With DFT (PBEsol), we obtain for Ni3Al8 in C2/m, monoclinic a density of states N(E) averaged over approximately EF ± 0.4 eV of 0.492 states/eV per atom.
With PET-OMat-S (machine-learned potential), we obtain for NiOsAl4B4 in P4/m, tetragonal a S-wave velocity of the polycrystalline material of 4.271 km/s and an elastic-constant Debye temperature TD of 651.7 K.
Calculations on ordered CaAl0.5Ga0.5AsO in Cm, monoclinic with SG4 yield a computed band gap of 1.5 eV.
With BEEF-vdW, we obtain for neutral Va_Mn in NaCuMnSe2 in Cm, monoclinic (supercell of 30 atoms) (remark: doubtful: the moment doesn't fit the electron count, so bands are partly filled on this k-mesh) a total spin magnetic moment of the cell of 4.449 μB and a maximum spin magnetic moment on a single atom of 3.940 μB.
Calculations on Li3Hg2In3S8 in P-4, tetragonal with TPSS (remark: doubtful: it includes the strain energy of another functional's geometry) yield an E_form of -0.7 eV/atom.
Calculations on Ba2Cd in I4/mmm, tetragonal with PBEsol+SOC yield an E_form of -0.2 eV/atom.
Calculations on a (110)-oriented surface of Au8Ga2Sb in C2/m, monoclinic (d_slab = 7.5 Å) with DFT (PBEsol) (remark: doubtful: the cells may differ in a second way, such as a distortion that only some of them made, so their differences needn't come from the stated change) yield a workfunction of 4.7 eV.
With DFT (PBEsol), we obtain for V3WO8 in Immm, orthorhombic an E_form of -2.4 eV/atom.
Calculations on a neutral Sn vacancy in Zr6Sn2O in P4/mnc (36-atom cell) with r2SCAN meta-GGA yield an average outward displacement of the defect's nearest neighbors of 0.003 Å and a max. displacement of host atoms of 0.100 Å.
Calculations on a (100) film of Pd5Au7 (about 13 Å thick ({10-12} on the underlying hexagonal axes)) with HSE06 hybrid DFT yield a computed band gap of 0.0 eV.
With TPSS, we obtain for O_Se in chalcopyrite AgAlSe2 in I-42d, tetragonal (1 in every 16 substituted) (remark: doubtful: it includes the strain energy of another functional's geometry) a substitutional energy of -2.3 eV.
Calculations on a (010)-oriented surface of TiMoTaC3 in C2/m, monoclinic (d_slab = 13.9 Å) with MS-PBEl yield a density of states N(E) averaged over approximately EF ± 0.2 eV of 0.479 states/eV per atom.